Simulation summary

[r2SCAN-D4//ωB97X-D3(BJ)] the gas-phase dissociation TaHF3 → TaF3 + H (remark: not checked against measurements): bond strength (BDE, 0 K) = 2.76 eV
[PBE0-D3(BJ)//ωB97X-D3(BJ)] H atom loss from gaseous WH2Cl to form WHCl (remark: not checked against measurements): bond strength (BDE, 0 K) = 2.86 eV
[CCSD(T)//ωB97X-D3(BJ)] gas-phase dissociation MoMe3 → MoMe2 + CH3 (remark: not checked against measurements): bond strength (BDE, 0 K) = 2.48 eV
[PBE0-D3(BJ)//ωB97X-D3(BJ)] reaction In(AsH3)(g) → In(g) + AsH3(g) (remark: not checked against measurements): bond strength (BDE, 0 K) = 0.11 eV
[ωB97M-V//ωB97X-D3(BJ)] gas-phase Mo(PF3)2 fragmentation yielding Mo(PF3) and PF3 (remark: not checked against measurements; a ground state's spin is unsure): bond strength (BDE, 0 K) = 1.48 eV
[r2SCAN-D4//ωB97X-D3(BJ)] gas-phase dissociation Ru(CO)3(thf) → Ru(CO)3 + THF, thf: tetrahydrofuran (remark: not checked against measurements): bond strength (BDE, 0 K) = 1.33 eV
[CCSD(T)//ωB97X-D3(BJ)] gas-phase dissociation ScMe2(OH) → ScMe(OH) + CH3 (remark: not checked against measurements): bond strength (BDE, 0 K) = 3.04 eV
[ωB97M-V//ωB97X-D3(BJ)] the gas-phase dissociation WF4 → WF3 + F (remark: not checked against measurements; a ground state's spin is unsure): bond strength (BDE, 0 K) = 5.51 eV
[ωB97M-V//ωB97X-D3(BJ)] gas-phase Sb(SiH3)3 fragmentation yielding Sb(SiH3)2 and SiH3 (remark: not checked against measurements): bond strength (BDE, 0 K) = 2.56 eV
[r2SCAN-D4//ωB97X-D3(BJ)] gas-phase dissociation CuCp(N2) → Cu(N2) + Cp (remark: not checked against measurements; a ligand is only loosely held, with no true bond): bond strength (BDE, 0 K) = 3.80 eV
[CCSD(T)//ωB97X-D3(BJ)] F atom loss from gaseous MoFCl to form MoCl (remark: not checked against measurements): bond strength (BDE, 0 K) = 5.10 eV
[ωB97M-V//ωB97X-D3(BJ)] Ge + F dissociation channel of the isolated GeF molecule (remark: not checked against measurements; an atom's spin-orbit lowering may be too small): bond strength (BDE, 0 K) = 5.28 eV
[PBE0-D3(BJ)//ωB97X-D3(BJ)] the gas-phase dissociation MoCl2(NCMe)2 → MoCl2(NCMe) + MeCN, NCMe: acetonitrile (remark: not checked against measurements): bond strength (BDE, 0 K) = 0.67 eV
[PBE0-D3(BJ)//ωB97X-D3(BJ)] F atom loss from gaseous GaF3(CO) to form GaF2(CO) (remark: not checked against measurements): bond strength (BDE, 0 K) = 5.25 eV
[CCSD(T)//ωB97X-D3(BJ)] Br atom loss from gaseous BBrI to form BI (remark: not checked against measurements): bond strength (BDE, 0 K) = 2.78 eV
[CCSD(T)//ωB97X-D3(BJ)] the gas-phase dissociation CF3CH=CHF → CF3CCHF + H, parent molecule: (E)-1,3,3,3-tetrafluoropropene (remark: not checked against measurements): bond strength (BDE, 0 K) = 5.00 eV
[PBE0-D3(BJ)//ωB97X-D3(BJ)] gas-phase dissociation Ta(NtBu)H3 → TaH3 + NtBu (remark: not checked against measurements): bond strength (BDE, 0 K) = 6.47 eV
[CCSD(T)//ωB97X-D3(BJ)] gas-phase ZrCl(NH2)2 fragmentation yielding ZrCl(NH2) and NH2 (remark: not checked against measurements; a ground state's spin is unsure): bond strength (BDE, 0 K) = 4.63 eV
[PBE0-D3(BJ)//ωB97X-D3(BJ)] H atom loss from gaseous GaH2(NH3) to form GaH(NH3) (remark: not checked against measurements): bond strength (BDE, 0 K) = 1.96 eV
[ωB97M-V//ωB97X-D3(BJ)] gas-phase dissociation iBu → CH3CH(CH)CH3 + H, parent molecule: isobutyl radical (remark: not checked against measurements): bond strength (BDE, 0 K) = 4.61 eV
[CCSD(T)//ωB97X-D3(BJ)] Cl atom loss from gaseous ZnClBr to form ZnBr (remark: not checked against measurements): bond strength (BDE, 0 K) = 4.44 eV
[B2GP-PLYP-D3(BJ)//ωB97X-D3(BJ)] F atom loss from gaseous CHF2CF2CHF2 to form CHF2CFCHF2, parent molecule: 1,1,2,2,3,3-hexafluoropropane (remark: not checked against measurements): bond strength (BDE, 0 K) = 4.92 eV
[r2SCAN-D4//ωB97X-D3(BJ)] gas-phase dissociation AlMe3(NCMe) → AlMe3 + MeCN, NCMe: acetonitrile (remark: not checked against measurements): bond strength (BDE, 0 K) = 0.78 eV
[ωB97M-V//ωB97X-D3(BJ)] O atom loss from gaseous CrO2H2 to form Cr(O)H2 (remark: not checked against measurements; unsure, as CCSD(T) disagrees; the double hybrid and the other functionals disagree): bond strength (BDE, 0 K) = 4.43 eV